Simulation summary

| crystal | space group | case | method | remark | result |
|---|---|---|---|---|---|
| amorphous HfSiO4 | - | reaction Hf-O + H2O → Hf-OH + H-O of one molecule with one Hf-O bond, at one 2.01 Å bond picked for a low transition state, with the attacked Hf bonded to 6 O, and the leaving O to 1 Si and 1 Hf at an angle of 103° to the bond, with the molecule beside it, before it reacts | r2SCAN+rVV10 | a learned potential made the glass; other bonds change too | distance from the attacked Hf to the leaving O 2.12 Å; distance from the attacked Hf to the molecule's O 2.53 Å; distance from the molecule's O to the transferred H 1.01 Å; distance from the leaving O to the transferred H 1.65 Å |
| N(O) substitutional point defect at the 180° domain wall with (010) wall plane in FE orthorhombic Pca2_1 HfO2 | - | tetragonal order retained and polar layers in registry across the DW, defect charge -1, site (0.25, 0.75, 0.25) of the nonpolar reference cell, O site coordination 3, 1 defect/53 Å² of DW, DW propagation by intra-tetrahedral O displacement | PBEsol on r2SCAN+rVV10 geometries | not checked against measurements | barrier for the same area of wall without the defect 0.234 eV |
| the gas-phase reaction Mo(OEt)6 → Mo(OH)(OEt)5 + C2H4 | - | - | transition-state theory on ωB97M(2)//PBE0-D3(BJ) | not checked against measurements | log10 of the high-pressure rate constant in s⁻¹ (200 °C) -13.8; log10 of the high-pressure rate constant in s⁻¹ (300 °C) -9.0; log10 of the high-pressure rate constant in s⁻¹ (400 °C) -5.6 |
| bare Cu(111) slab | - | surface Cu atom (bonded to 9 Cu, and to Hf of the adsorbate; 0.2 Å below the adsorbate-free surface's top heavy atom) beside intact adsorbed HfCl4, coverage 1.14 × 10¹⁴ cm⁻² | r2SCAN+rVV10 | - | shortest bond length Cu-Cu 2.40 Å; longest bond length Cu-Cu 2.59 Å; bond length Cu-Hf (to the adsorbate) 2.50 Å |
| Si(OH)2(CH3)(OSiH3) + H3PO4 → Si(OH)2(CH3)(OP(O)(OH)2) + SiH3(OH) in water | - | in pure water, 1 M undissociated molecules, continuum solvation only | PBE0-D3(BJ)/SMD//B3LYP-D4 | checked against only a few measurements | Gibbs energy of reaction at 25 °C 4.6 kJ/mol |
| one Bi atom on a free-standing pristine SnS2 monolayer with the octahedral 1T structure | - | relaxed adsorption geometry | r2SCAN+rVV10 | - | Bader charge of Bi 1.01 e; shortest Bi-S distance 2.65 Å; shortest Bi-Sn distance 2.86 Å |
| O vacancy near the interface of La-doped HfO2/SiO2 on Si(001) | - | 0.3 Å into the amorphous SiO2 from interface 3, the second interface of SiO2 with HfO2, total charge +1, reaction: H in the O vacancy → the vacancy + H on a nearby anion | DFT-HSE06 | one path at one site in one model; not checked against measurements | forward barrier 2.35 eV; reverse barrier 0.33 eV; reaction energy (final less initial state) 2.02 eV |
| glassy SiO2 of low density | - | one H2O molecule, TS geometry at one supercell's bottleneck, ringed by 9 Si and 9 O atoms and centred 2.33 Å from the nearest atom of the empty host, with a closest H–O contact of 1.86 Å | r2SCAN+rVV10 | the glass is a bond-switching model | harmonic wavenumber of the guest with the glass held still (7th highest mode) 250 cm-1; harmonic wavenumber of the guest with the glass held still (8th highest mode) 200 cm-1 |
| YMoC2 | Pnma | r2SCAN structure, axes b < a < c | LAK | - | product ρλ of resistivity and mean free path (constant mean free path, along a) 28.6 ×10⁻¹⁶ Ω m²; product ρλ of resistivity and mean free path (constant mean free path, along b) 16.8 ×10⁻¹⁶ Ω m²; product ρλ of resistivity and mean free path (constant mean free path, along c) 21.1 ×10⁻¹⁶ Ω m²; product ρλ of resistivity and mean free path (constant mean free path, from the conductivity's mean over directions) 21.1 ×10⁻¹⁶ Ω m² |
| amorphous Ga2O3 | - | O atom (bonded to 3 Ga; 3.55 Å from the defect) at interstitial H (charge -1; as H on metal; nearest metals Ga at 1.6 Å, Ga at 2.3 Å, Ga at 2.6 Å, Ga at 2.7 Å and Ga at 3.1 Å) | HSE06 on r2SCAN geometries | such values missed their lab check; a learned potential made the glass; usually not the lowest form at this charge; includes a lasting rearrangement of the glass | quadrupole coupling C_Q of ¹⁷O 6.55 MHz |
| the C11b MoSi2(110) / about 5 Å of melt-quenched TiN / C11b MoSi2(110) junction | - | the lowest in energy of 3 small samples, listed from the bottom up, close-packed rows parallel | r2SCAN + Landauer transport | this method missed its lab check on sharp joins of pure metals; a learned potential made the glass; the film has reacted with the leads; sensitive to the cell, as the crystal has few channels | specific resistance 21.0 fΩ m²; mean electron reflection probability 70.6 %; Landauer conductance per area 0.03358 ×10¹⁵ S/m² |
| the reaction CH3Cl* → CH3* + Cl* on Mo(111) | - | - | r2SCAN+rVV10//rev-vdW-DF2 | the same calculation in rev-vdW-DF2 missed its lab check | activation barrier from the adsorbed reactant 0.23 eV; energy of the transition state relative to the gas-phase reactant -0.47 eV |
| Ta(NH2)I* → Ta(NH)I* + H* on the N-terminated ε-TaN(10-11) surface | - | - | rev-vdW-DF2 | - | N-H distance in the transition state (breaking bond) 1.43 Å; magnitude of the transition state's imaginary frequency (rigid slab) 1308 cm-1; net Bader charge on the adsorbate in the transition state 0.01 e; zero-point correction to the forward barrier -0.20 eV |
| incoming I atom adsorbed on Ru(0001) with 7.9 Cl per nm² already on the surface | - | lateral cell area: 1.02 nm² | rev-vdW-DF2 | - | shortest bond from adsorbate I to surface Ru 2.61 Å |
| polar orthorhombic (Pca21) HfO2 with Sc on 6.25% of the cation sites and compensating vacancies on 1.56% of the O sites | - | (001) film at -1% biaxial strain, one quasi-random Hf30Sc2O63 cell, single domain, axis 1 the long one and 3 along the polarization as counted from fluorite | DFT-r2SCAN | not checked against measurements | elastic constant C44 92 GPa; elastic constant C55 93 GPa; elastic constant C66 134 GPa |
| monoclinic ZrO2 | - | In_{Zr} center, -1 charge state, 1 × 10²⁰ defects per cm³, excluding phonon scattering by free carriers | r2SCAN + T-matrix and Boltzmann transport | this method missed its lab check on dopants that give free carriers; the host's anharmonic force constants fit less well than usual | mean phonon-defect scattering rate from the mass change alone (1.5 THz) 0.037 ns⁻¹; mean phonon-defect scattering rate from the mass change alone (2 THz) 0.13 ns⁻¹; mean phonon-defect scattering rate from the mass change alone (3 THz) 1.2 ns⁻¹; mean phonon-defect scattering rate from the mass change alone (4 THz) 4.5 ns⁻¹; mean phonon-defect scattering rate from the mass change alone (6 THz) 5.5 ns⁻¹; mean phonon-defect scattering rate from the mass change alone (8 THz) 5.9 ns⁻¹ |